Computed values

Calculations on rhombohedral tungsten(IV) sulfide (-1.2% [1-100] uniaxial strain) with r²SCAN+D3(BJ) yield an energy relative to the unstrained cell of 2.043 meV/atom and a uniaxial stress, positive in tension of -2.981 GPa. With r²SCAN, we obtain for In5P3AsSb (Cm, No. 8) a theoretical band gap of 0.3 eV.